At the DFT (LDA) level, Ti2SiAsTe2 (space group P-4m2) shows an elastic tensor component C<sub>33</sub> of 47.90 GPa, an elastic tensor component C<sub>44</sub> of 22.35 GPa and a Poisson's ratio (Hill) of 0.229.
At the DFT (PBEsol) level, ScRu<sub>4</sub>Sn<sub>6</sub> (space group I-42m) shows an elastic tensor component C<sub>33</sub> of 216.4 GPa, an elastic tensor component C<sub>44</sub> of 57.90 GPa, a Poisson's ratio (Hill) of 0.315, an isotropic aggregate V<sub>P</sub> of 4.946 km/s, a polycrystalline shear wave velocity of 2.569 km/s and a Θ<sub>D</sub> (elastic) of 313.4 K.
At the DFT (PBEsol) level, Nb<sub>6</sub>MoCr (space group I4/mmm) shows an elastic tensor component C<sub>33</sub> of 301.5 GPa, an elastic tensor component C<sub>44</sub> of 33.43 GPa, a Poisson's ratio (Hill) of 0.393, an isotropic aggregate V<sub>P</sub> of 5.415 km/s, a polycrystalline shear wave velocity of 2.278 km/s and a Θ<sub>D</sub> (elastic) of 301.8 K.
At the DFT (PBEsol) level, Ta<sub>6</sub>Ru<sub>7</sub> (space group R-3m) shows an elastic tensor component C<sub>33</sub> of 451.6 GPa, an elastic tensor component C<sub>44</sub> of 79.97 GPa, a Poisson's ratio (Hill) of 0.345, an isotropic aggregate V<sub>P</sub> of 5.239 km/s, a polycrystalline shear wave velocity of 2.547 km/s and a Θ<sub>D</sub> (elastic) of 341.5 K.
At the DFT (PBEsol) level, WPd<sub>4</sub> (space group I4/m) shows an elastic tensor component C<sub>33</sub> of 334.5 GPa, an elastic tensor component C<sub>44</sub> of 133.7 GPa, a Poisson's ratio (Hill) of 0.327, an isotropic aggregate V<sub>P</sub> of 5.180 km/s, a polycrystalline shear wave velocity of 2.629 km/s and a Θ<sub>D</sub> (elastic) of 359.5 K.
According to DFT (PBEsol), Co2ZnSn4 (space group R-3m) has an elastic tensor component C<sub>33</sub> of 180.1 GPa, an elastic tensor component C<sub>44</sub> of 49.32 GPa, a Poisson's ratio (Hill) of 0.290, an isotropic aggregate V<sub>P</sub> of 4.410 km/s, a polycrystalline shear wave velocity of 2.398 km/s and a Θ<sub>D</sub> (elastic) of 300.0 K.
At the DFT (PBEsol) level, Sr3CaZn2 (space group P4/mmm) shows an elastic tensor component C<sub>33</sub> of 36.18 GPa, an elastic tensor component C<sub>44</sub> of 16.70 GPa, a Poisson's ratio (Hill) of 0.222, an isotropic aggregate V<sub>P</sub> of 3.422 km/s, a polycrystalline shear wave velocity of 2.046 km/s and a Θ<sub>D</sub> (elastic) of 208.7 K.
At the DFT (PBEsol) level, Zr4GeC2S (space group P-6m2) shows an elastic tensor component C<sub>33</sub> of 301.1 GPa, an elastic tensor component C<sub>44</sub> of 131.7 GPa, a Poisson's ratio (Hill) of 0.230, an isotropic aggregate V<sub>P</sub> of 6.896 km/s, a polycrystalline shear wave velocity of 4.083 km/s and a Θ<sub>D</sub> (elastic) of 538.9 K.
At the DFT (PBEsol) level, NiNbP<sub>2</sub> (space group P6<sub>3</sub>/mmc) shows an elastic tensor component C<sub>33</sub> of 388.1 GPa, an elastic tensor component C<sub>44</sub> of 151.1 GPa, a Poisson's ratio (Hill) of 0.257, an isotropic aggregate V<sub>P</sub> of 7.364 km/s, a polycrystalline shear wave velocity of 4.214 km/s and a Θ<sub>D</sub> (elastic) of 582.3 K.
At the DFT (PBEsol) level, Ca2Cu2AsSb (space group P-6m2) shows an elastic tensor component C<sub>33</sub> of 70.46 GPa, an elastic tensor component C<sub>44</sub> of 34.80 GPa, a Poisson's ratio (Hill) of 0.240, an isotropic aggregate V<sub>P</sub> of 4.679 km/s, a polycrystalline shear wave velocity of 2.737 km/s and a Θ<sub>D</sub> (elastic) of 327.6 K.
According to DFT (PBEsol), Ba2RhAuN (space group P4/mmm) has an elastic tensor component C<sub>33</sub> of 271.0 GPa, an elastic tensor component C<sub>44</sub> of 18.88 GPa, a Poisson's ratio (Hill) of 0.306, an isotropic aggregate V<sub>P</sub> of 3.661 km/s, a polycrystalline shear wave velocity of 1.935 km/s and a Θ<sub>D</sub> (elastic) of 223.4 K.
At the DFT (PBEsol) level, MgYRh (space group P-62m) shows an elastic tensor component C<sub>33</sub> of 111.8 GPa, an elastic tensor component C<sub>44</sub> of 48.11 GPa, a Poisson's ratio (Hill) of 0.332, an isotropic aggregate V<sub>P</sub> of 4.715 km/s, a polycrystalline shear wave velocity of 2.365 km/s and a Θ<sub>D</sub> (elastic) of 290.7 K.
According to DFT (PBEsol), SrPtPdO<sub>6</sub> (space group P312) has an elastic tensor component C<sub>33</sub> of 95.19 GPa, an elastic tensor component C<sub>44</sub> of 36.77 GPa, a Poisson's ratio (Hill) of 0.337, an isotropic aggregate V<sub>P</sub> of 4.704 km/s, a polycrystalline shear wave velocity of 2.331 km/s and a Θ<sub>D</sub> (elastic) of 324.9 K.
According to DFT (PBEsol), BaZrIr (space group P4/nmm) has an elastic tensor component C<sub>33</sub> of 41.54 GPa, an elastic tensor component C<sub>44</sub> of 11.76 GPa, a Poisson's ratio (Hill) of 0.338, an isotropic aggregate V<sub>P</sub> of 2.938 km/s, a polycrystalline shear wave velocity of 1.452 km/s and a Θ<sub>D</sub> (elastic) of 162.0 K.
At the DFT (PBEsol) level, WRh<sub>3</sub> (space group I4/mmm) shows an elastic tensor component C<sub>33</sub> of 481.7 GPa, an elastic tensor component C<sub>44</sub> of 209.7 GPa, a Poisson's ratio (Hill) of 0.272, an isotropic aggregate V<sub>P</sub> of 6.088 km/s, a polycrystalline shear wave velocity of 3.409 km/s and a Θ<sub>D</sub> (elastic) of 469.7 K.
At the DFT (PBEsol) level, TiNb<sub>3</sub>CN<sub>3</sub> (space group R3m) shows an elastic tensor component C<sub>33</sub> of 492.9 GPa, an elastic tensor component C<sub>44</sub> of 208.6 GPa, a Poisson's ratio (Hill) of 0.263, an isotropic aggregate V<sub>P</sub> of 8.408 km/s, a polycrystalline shear wave velocity of 4.768 km/s and a Θ<sub>D</sub> (elastic) of 723.8 K.
At the DFT (PBEsol) level, Zr2MoB6 (space group P6/mmm) shows an elastic tensor component C<sub>33</sub> of 351.8 GPa, an elastic tensor component C<sub>44</sub> of 225.6 GPa, a Poisson's ratio (Hill) of 0.208, an isotropic aggregate V<sub>P</sub> of 8.915 km/s, a polycrystalline shear wave velocity of 5.412 km/s and a Θ<sub>D</sub> (elastic) of 839.2 K.
According to DFT (PBEsol), Hf<sub>2</sub>WSi<sub>2</sub> (space group P4/mbm) has an elastic tensor component C<sub>33</sub> of 276.5 GPa, an elastic tensor component C<sub>44</sub> of 152.3 GPa, a Poisson's ratio (Hill) of 0.229, an isotropic aggregate V<sub>P</sub> of 5.446 km/s, a polycrystalline shear wave velocity of 3.227 km/s and a Θ<sub>D</sub> (elastic) of 420.0 K.
At the DFT (PBEsol) level, Nb2WSi2 (space group P4/mbm) shows an elastic tensor component C<sub>33</sub> of 311.7 GPa, an elastic tensor component C<sub>44</sub> of 157.2 GPa, a Poisson's ratio (Hill) of 0.257, an isotropic aggregate V<sub>P</sub> of 6.555 km/s, a polycrystalline shear wave velocity of 3.750 km/s and a Θ<sub>D</sub> (elastic) of 502.3 K.
According to hybrid DFT (HSE06), Zr<sub>2</sub>InGa<sub>2</sub> (space group P4/mbm) has an elastic tensor component C<sub>33</sub> of 181.7 GPa, an elastic tensor component C<sub>44</sub> of 105.4 GPa and a Poisson's ratio (Hill) of 0.229.
According to DFT (PBEsol), MgZr<sub>6</sub>Bi<sub>2</sub> (space group P-62m) has an elastic tensor component C<sub>33</sub> of 118.7 GPa, an elastic tensor component C<sub>44</sub> of 59.17 GPa, a Poisson's ratio (Hill) of 0.311, an isotropic aggregate V<sub>P</sub> of 4.464 km/s, a polycrystalline shear wave velocity of 2.338 km/s and a Θ<sub>D</sub> (elastic) of 274.6 K.
According to DFT (PBEsol), ordered Cd<sub>0.5</sub>Hg<sub>0.5</sub>BeTe<sub>2</sub> (space group I-4) has an elastic tensor component C<sub>33</sub> of 66.79 GPa, an elastic tensor component C<sub>44</sub> of 30.94 GPa, a maximum zone-centre vibrational frequency of the computational cell of 465.4 cm-1, a Poisson's ratio (Hill) of 0.293, an isotropic aggregate V<sub>P</sub> of 3.594 km/s and a polycrystalline shear wave velocity of 1.945 km/s.
According to hybrid DFT (HSE06), HfMoCN (space group P31m) has an elastic tensor component C<sub>33</sub> of 558.4 GPa, an elastic tensor component C<sub>44</sub> of 132.4 GPa and a Poisson's ratio (Hill) of 0.301.
According to DFT (PBEsol), Ti<sub>2</sub>Al<sub>3</sub> (space group P4/m) has an elastic tensor component C<sub>33</sub> of 184.0 GPa, an elastic tensor component C<sub>44</sub> of 115.9 GPa, a Poisson's ratio (Hill) of 0.212, an isotropic aggregate V<sub>P</sub> of 7.793 km/s, a polycrystalline shear wave velocity of 4.712 km/s and a Θ<sub>D</sub> (elastic) of 619.4 K.
According to DFT (PBEsol), Y<sub>3</sub>Ru<sub>2</sub>Zn (space group P4/mmm) has an elastic tensor component C<sub>33</sub> of 132.3 GPa, an elastic tensor component C<sub>44</sub> of 39.00 GPa, a Poisson's ratio (Hill) of 0.309, an isotropic aggregate V<sub>P</sub> of 4.495 km/s, a polycrystalline shear wave velocity of 2.365 km/s and a Θ<sub>D</sub> (elastic) of 290.1 K.
According to DFT (PBEsol), Zr<sub>4</sub>NiCu (space group P4/mcc) has an elastic tensor component C<sub>33</sub> of 160.7 GPa, an elastic tensor component C<sub>44</sub> of 24.12 GPa, a Poisson's ratio (Hill) of 0.409, an isotropic aggregate V<sub>P</sub> of 4.553 km/s, a polycrystalline shear wave velocity of 1.784 km/s and a Θ<sub>D</sub> (elastic) of 229.6 K.
At the DFT (PBEsol) level, Sc3Rh2In3 (space group P-62m) shows an elastic tensor component C<sub>33</sub> of 129.1 GPa, an elastic tensor component C<sub>44</sub> of 51.75 GPa, a Poisson's ratio (Hill) of 0.311, an isotropic aggregate V<sub>P</sub> of 4.675 km/s, a polycrystalline shear wave velocity of 2.446 km/s and a Θ<sub>D</sub> (elastic) of 304.2 K.
At the DFT (PBEsol) level, AgTlO2 (space group R-3m) shows an elastic tensor component C<sub>33</sub> of 259.9 GPa, an elastic tensor component C<sub>44</sub> of 7.14 GPa and a Poisson's ratio (Hill) of 0.411.
According to DFT (PBEsol), HfGe<sub>2</sub>BiO<sub>8</sub> (space group I-4m2) has an elastic tensor component C<sub>33</sub> of 377.6 GPa, an elastic tensor component C<sub>44</sub> of 71.29 GPa, a Poisson's ratio (Hill) of 0.323, an isotropic aggregate V<sub>P</sub> of 6.021 km/s, a polycrystalline shear wave velocity of 3.081 km/s and a Θ<sub>D</sub> (elastic) of 444.1 K.
At the DFT (PBEsol) level, Hf<sub>2</sub>Au<sub>3</sub> (space group P4/nmm) shows an elastic tensor component C<sub>33</sub> of 277.8 GPa, an elastic tensor component C<sub>44</sub> of 80.31 GPa and a Poisson's ratio (Hill) of 0.333.
According to DFT (PBEsol), Hf<sub>5</sub>Fe<sub>4</sub>Al (space group P4/mmm) has an elastic tensor component C<sub>33</sub> of 202.2 GPa, an elastic tensor component C<sub>44</sub> of 66.45 GPa, a largest local magnetic moment (spin contribution) of 0.645 Bohr magnetons, a Poisson's ratio (Hill) of 0.331, an isotropic aggregate V<sub>P</sub> of 4.480 km/s and a polycrystalline shear wave velocity of 2.251 km/s.
At the DFT (PBEsol) level, W4Ir5Zn (space group P4/mmm) shows an elastic tensor component C<sub>33</sub> of 466.8 GPa, an elastic tensor component C<sub>44</sub> of 210.2 GPa, a Poisson's ratio (Hill) of 0.271, an isotropic aggregate V<sub>P</sub> of 5.243 km/s, a polycrystalline shear wave velocity of 2.941 km/s and a Θ<sub>D</sub> (elastic) of 399.8 K.